Computed values

crystal, system, functional, remark, result
"bare Si(100), with buckled dimers (p(2×2))", "Hf atom (bonded to 3 N and 5 C, and to Si of the surface) of intact adsorbed HfCp(NMe2)3, coverage 0.85 per nm²", HSE06 ΔSCF on r²SCAN+rVV10 geometries, "not checked against measurements; partly dissociated, with a bond stretched by over 18%; less sure, as electrons probably drifted into a level that the hole pulls down; less sure for a transition metal in a compound", Hf 4f7/2 XPS chemical shift relative to hafnium bonded to 3 N and 5 C in gaseous cyclopentadienyl tris(dimethylamino)hafnium 1.17 eV
I/Cu(100) with 7.9 I atoms nm⁻² adsorbed on the originally clean surface, cell area 1.01 nm², rev-vdW-DF2//r²SCAN+rVV10, "a rebuilt layer, which a real surface needn't reach; r2SCAN+rVV10 missed its lab check on level shifts", "work function 5.10 eV; work-function difference, modified minus unmodified surface 0.34 eV"
amorphous HfO2 with 6.7 OH per nm², "reaction O-H* + PH2(tBu) → O-PH(tBu)* + H2 (PH2(tBu) = (tert-butyl)phosphine), 1.19 nm² cell", rev-vdW-DF2//r²SCAN+rVV10, r2SCAN+rVV10 missed its lab check on barriers; one patch of a glass that a learned potential made; other bonds change too, "E_TS − E_IS, with the adsorbed state as initial state (IS) 2.09 eV; transition-state energy relative to the separated reactants 1.21 eV"
amorphous form of InGaZnO4, "Ga atom (bonded to 5 O at 1.82 to 2.04 Å), defect-free quenched configuration #5", LAK on r²SCAN geometries, "such values missed their lab check; a learned potential made the glass; the sign means little, as η is near 1", nuclear quadrupole coupling constant C_Q of ⁷¹Ga 9.0 MHz
free-standing (0001) film of 10 cation layers cut from layered hexagonal (P63/mmc) ZnO, "indexed with a = 3.4 Å, b = 3.4 Å, c = 4.4 Å, no adsorbates", one-shot HSE06 on r²SCAN+rVV10 orbitals and geometries, this method missed its lab check; the k-mesh can miss a band edge, "IP (bulk VBM, average of both sides) 6.69 eV"
an isolated pair of neutral Al and Os atoms, "lowest electronic state found, classical scattering by the repulsive part of the potential, by centre-of-mass energy", scalar-relativistic LDA, not checked against measurements, momentum-transport cross section for collisions at 100 eV 3.78 Å²; momentum-transport cross section for collisions at 300 eV 2.34 Å²; momentum-transport cross section for collisions at 1000 eV 1.22 Å²; momentum-transport cross section for collisions at 3000 eV 0.621 Å²
one Mn atom on free-standing monolayer h-BN with a four-atom hole (one N and its three neighbours) whose 6 rim atoms are replaced by O, -, RPBE on r²SCAN+rVV10 geometries, the same calculation in r2SCAN+rVV10 missed its lab check, "binding energy at the most stable site, relative to the free atom (positive = bound) -0.09 eV; energy of the most strongly bound site measured from the adatom state on the pristine sheet 0.02 eV"
CH3CH2CH2* → CH3CH2CH* + H* on Ir(211), -, harmonic transition-state theory on optB88-vdW//rev-vdW-DF2, the same calculation in rev-vdW-DF2 missed its lab check on barriers, log10 of the forward rate constant in s⁻¹ at 200 °C 12.6; log10 of the forward rate constant in s⁻¹ at 300 °C 12.7; log10 of the forward rate constant in s⁻¹ at 400 °C 12.8; log10 of the reverse reaction rate per site in s⁻¹ at unit coverages and 300 °C 7.6
an isolated pair of neutral Ru and In atoms, "lowest electronic state found, relative to the separate atoms", scalar-relativistic MP2, not checked against measurements, pair interaction energy at an interatomic distance of 2 Å 0.614 eV; pair interaction energy at an interatomic distance of 2.2 Å -1.725 eV; pair interaction energy at an interatomic distance of 2.4 Å -1.769 eV
5-layer stack of BN in Ab Bc Ca Ab Bc stacking, "site letters run upward through the stack, cations lowercase and anions uppercase", rev-vdW-DF2, not checked against measurements, mean on-site electrostatic potential of layer 2 with respect to that of layer 1 (layers labeled from the bottom) 163.0 mV; mean on-site electrostatic potential of layer 3 with respect to that of layer 2 (layers labeled from the bottom) 143.1 mV; mean on-site electrostatic potential of layer 4 with respect to that of layer 3 (layers labeled from the bottom) 140.1 mV; mean on-site electrostatic potential of layer 5 with respect to that of layer 4 (layers labeled from the bottom) 108.0 mV
amorphous Al2O3 film surface with an areal OH density of 7.2/nm², "Mo(CO)6 adsorbed on a full inhibitor layer of pyridine (bound by pyridine → pyridine*; 0.9 per nm²), supercell area of 1.11 nm²", transition-state theory on HSE06-D3(BJ)//r²SCAN+rVV10, not checked against measurements; one patch of a glass that a learned potential made; the slab has a lower form; with estimated vibrations, "E_a(molecular desorption, 250 °C) in the Arrhenius rate law 0.88 eV; base-10 logarithm of the rate constant for desorption of the intact molecule in s⁻¹ at 150 °C 5.9; base-10 logarithm of the rate constant for desorption of the intact molecule in s⁻¹ at 250 °C 7.9; base-10 logarithm of the rate constant for desorption of the intact molecule in s⁻¹ at 350 °C 9.3"
gas-phase reaction NbEt5 → NbHEt4 + C2H4, -, transition-state theory on ωB97M-V, not checked against measurements; the saddle lies below the separated products, "log10 of the first-order rate coefficient at the high-pressure limit, in s⁻¹, at 200 °C 1.1; log10 of the first-order rate coefficient at the high-pressure limit, in s⁻¹, at 300 °C 3.1; log10 of the first-order rate coefficient at the high-pressure limit, in s⁻¹, at 400 °C 4.5"